Calculated properties

We ran r²SCAN+rVV10 on EtOH adsorbed on bare anatase TiO2(001) (non-dissociative adsorption, θ = 0.78 nm⁻²) (remark: the real surface's reconstruction is left out; the surface is metastable, as it has a lower form; at best metastable, as a reacted form is lower in r2SCAN+rVV10; a bond of the surface opens) and found that its shortest bond length between an O atom of the adsorbate and an Ti atom of the surface is 2.10 Å, its largest Δr(C–O) upon adsorption is 0.039 Å and its largest Δr(C–H) upon adsorption is -0.013 Å.